Simulation summary

Q: What does HSE06 hybrid DFT give for Co2AgCu (I4/mmm, #139)?
A: The theoretical bandgap is 0.00 eV.

Q: What does PBEsol+DMFT give for Ta2MoW2CrN6 (C2/m, #12)?
A: The theoretical bandgap is 0.00 eV.

Task: estimate the HSE06 hybrid DFT result for a (100)-oriented surface of BaMgAuGa2 (Imm2, #44) (4.5 Å thick layer).
Answer: theoretical bandgap 0.00 eV

Q: What does HISS give for a (100)-oriented surface of Zr2AgAl2 (P4/mbm, #127) (9.9 Å thick layer)?
A: The theoretical bandgap is 0.00 eV.

Task: estimate the DFT (PBEsol) result for the (11-20) surface of RuNiCu2 (R3m) (5.1 Å film).
Answer: theoretical bandgap 0.00 eV

Q: What does GLLB-SC give for Rb2PtAs2 (Cmcm, #63)?
A: The theoretical bandgap is 1.87 eV.

Q: What does HSE12s give for Zr5In (Cmmm, #65)?
A: The theoretical bandgap is 0.00 eV.

Q: What does TM give for CaLa2RhO6 (R-3, #148)?
A: The theoretical bandgap is 0.00 eV.